YPd2Al3 (P6/mmm), +3% biaxial strain in the (10-10) plane, other dimensions held by HISS → lowest optical phonon at the zone centre (negative if imaginary) 114.4 cm⁻¹